3C-SiC, interstitial N (Nᵢ), M_tot = 1 μ_B at q = +2, M_tot = 0 μ_B at q = +1
functional: HSE06 + one-dimensional multiphonon theory
remark: the spin is unsure; other routes probably dominate; such values missed their lab check badly, and real capture can be far faster
hole-capture cross section of the +1 charge state at 150 K, direct multiphonon process: 6.4e-20 cm²
hole-capture cross section of the +1 charge state at 450 K, direct multiphonon process: 4.5e-19 cm²
direct multiphonon rate coefficient for hole capture at T = 300 K into the defect with initial charge q = +1: 2.3e-12 cm³/s
thermal activation energy of σp near 300 K, hole capture by the defect in charge state +1: 0.04 eV